At the r2SCAN ΔSCF on HSE06 geometries level, an As atom (bonded to 1 Al at 2.38 Å, 1 As at 2.48 Å and 2 Ga at 2.48 to 2.53 Å; 2.5 Å from the defect's centre; 1.4 Å into the GaAs from the interface) at an As dangling bond (backed by two Ga and one As) (charge -1; 1.2 Å into the GaAs from the interface) in a stack of Al<sub>2</sub>O<sub>3</sub>/As-terminated GaAs(001) (remark: atoms' shifts narrowly missed their lab check; one small model of the interface) shows an E<sub>B</sub>(As 3d, with defect) − E<sub>B</sub>(As 3d, same atom without defect) of -0.55 eV.
At the r2SCAN ΔSCF level, the arsenic–zinc complex (As<sub>Ga</sub>–Zn<sub>Ga</sub>) in zinc-blende AsGa [F-43m] (charge -1, atom: As with 3 Ga at 2.42 to 2.43 Å and 1 Zn at 2.43 Å, 2.4 Å from the defect) (remark: such values missed their lab check; one k-point can split like atoms by about 0.3 eV) shows an As 3d binding energy shift with respect to the pristine bulk of -0.48 eV, an initial-state term of ΔE<sub>B</sub>(As 3d) (defective minus perfect crystal) of -0.51 eV and a ΔE<sub>B</sub>(As 3d) due to final-state effects (vs. the pristine host) of 0.03 eV.